| Formula | Symmetry | Case | Theory | Remark | Result |
|---|---|---|---|---|---|
| diamond cubic Si | Fd-3m, No. 227 | Au substitutional next to a N substitutional, spin magnetic moments of 2 and 1 μB in charge states 0 and -1, respectively | HSE06 + one-dimensional multiphonon theory | the spin is unsure; from an extrapolated curve; other routes probably dominate; such values missed their lab check badly, and real capture can be far faster | direct non-radiative multiphonon capture cross-section for holes at room temperature, defect initially in charge state -1 1.1e-20 cm²; direct non-radiative multiphonon capture cross-section for holes at 150 K, defect initially in charge state -1 2.9e-24 cm²; direct non-radiative multiphonon capture cross-section for holes at 450 K, defect initially in charge state -1 7.4e-19 cm²; hole capture coefficient Cp at room temperature by direct multiphonon capture, initial charge state -1 1.8e-13 cm³/s; activation energy of the hole capture cross section near 300 K for charge state -1 0.29 eV |
| wurtzite AlN | P63mc | Si on Al's site next to a vacancy of Al, net spin 2 μB at charge 0 and 1 μB at charge -1 | HISS + one-dimensional multiphonon theory with HSE06 coupling | from an extrapolated curve; other routes probably dominate; such values missed their lab check badly, and real capture can be far faster | direct non-radiative multiphonon capture cross-section for holes at room temperature, defect initially in charge state -1 8.8e-20 cm² |